Calculated properties

We ran HSE06 on V2Sn [Cmcm] (remark: doubtful: it includes the strain energy of another functional's geometry) and found that its E_f is -0.09 eV/atom. We ran r2SCAN+D3(BJ) on C6H2Br2N2O [P2_12_12_1, No. 19] and found that its me* is 4.24 m_e. We ran r2SCAN on La2GaAl2Sn [P-6m2, No. 187] (P-6m2 chemical order, 25% hetero-pairs) and found that its a-axis lattice constant is 4.462 Å, its c lattice constant is 8.954 Å, its crystallographic density Dx is 5.595 g/cc and its mean nearest-neighbour (NN) spacing is 2.840 Å. When La3Ga4 [Immm, No. 71] is calculated with SOGGA (remark: doubtful: it includes the strain energy of another functional's geometry), the E_f is -0.63 eV/atom. When SrCa3Ir2Ag2N2 [Fmmm] is calculated with WC (remark: doubtful: it includes the strain energy of another functional's geometry), the E_f is -0.59 eV/atom. When KCoF3 [P4/mmm, No. 123] (ε_[001] = +0.75%, uniaxial) is calculated with r2SCAN, the calculated VBM–CBM gap is 0.00 eV. When Li2Au2SeS [C2/m, No. 12] (ε_biax = +0.5% in the (010) plane) is calculated with PBEsol+D3(BJ), the calculated VBM–CBM gap is 1.05 eV. When YScGa2N4 [I-4m2] is calculated with HSE06, the energy at which optical absorption first reaches 10 per micrometre is 3.870 eV, the optical reflectivity at a wavelength of 589 nm is 21.74 %, the optical constant n at 589 nm is 2.747, the imaginary refractive index (589 nm) is 0.000, the optical constant n at 193 nm is 2.941 and the imaginary refractive index (193 nm) is 1.308. We ran PBEsol on ordered Mg0.5Hg0.5S [P3m1, No. 156] (pressurized to 2 GPa) and found that its cell volume per atom is 23.3 Å^3/atom. We ran PBEsol on CaY2TiP4 [P2/m, No. 10] and found that its calculated VBM–CBM gap is 0.00 eV. When Sr2Mg2SiSn [P2_1/m, No. 11] (constrained to the Sr2Mg2SiGe lattice) is calculated with r2SCAN, the mean density of states in a window of roughly ±0.4 eV centred on EF is 0.117 states/eV per atom. We ran r2SCAN on TlSe-type In0.5Ga0.5Te [I4/mcm, No. 140] (ε_biax = -1% in the (100) plane) and found that its c lattice constant is 6.717 Å, its crystallographic density Dx is 5.978 g/cc, its mean nearest-neighbour (NN) spacing is 2.825 Å, its shortest center-to-vertex distance in the Te coordination polyhedron is 2.648 Å, its d_max from Te to its first coordination shell is 2.648 Å and its strain along the (100) plane normal is 0.831 %. When RbLiAuBr4 [Pmmm] is calculated with PBEsol, the cell volume per atom is 30.5 Å^3/atom. When CaOF [C2/m, No. 12] (ε_biax = +3.6% in the (001) plane, all other strains zero) is calculated with HSE06, the calculated VBM–CBM gap is 5.55 eV. We ran r2SCAN on LaPd6Pb [P4/mmm, No. 123] and found that its crystallographic density Dx is 11.48 g/cc, its mean nearest-neighbour (NN) spacing is 2.891 Å, its a-axis lattice constant is 4.169 Å, its c lattice constant is 8.192 Å and its ⟨dNN⟩ (Pb site, 12-fold coordination) is 2.897 Å. When Ca5P8 [C2/m] (-1% biaxial strain in the (001) plane) is calculated with PBEsol, the me* is 0.46 m_e.